cubic cesium lead fluoride (Pm-3m, #221), biaxially strained by +2% in the (001) plane, cell otherwise fixed by DFT (PBE) (remark: doubtful) -> lowest Γ-point phonon frequency excluding acoustic modes (imaginary reported as negative) -54.53 cm^-1
ZrV2N3 (I4/mmm) by SevenNet-0 (machine-learned potential) -> lowest Γ-point phonon frequency excluding acoustic modes (imaginary reported as negative) 69.35 cm^-1